| Crystal | Symmetry | System | Method | Result | observed |
|---|---|---|---|---|---|
| HfOs2 Laves phase | - | - | r2SCAN | density ρ 18.77 g/cm³; average nearest-neighbor distance 2.691 Å; lattice constant a 5.173 Å; lattice parameter c 8.533 Å; ⟨dNN⟩ (Hf site, 16-fold coordination) 3.073 Å | a = 5.184, c = 8.468 Å (C14) |
| tetragonal Hf2Rh | I4/mcm | (100) in-plane biaxial strain of +2% | r2SCAN | electronic DOS in a window of about ±0.2 eV centered on the Fermi energy 0.976 states/eV per atom; strain-induced change in total energy 4.565 meV per atom; avg. in-plane stress (+ = tension) 2.326 GPa | - |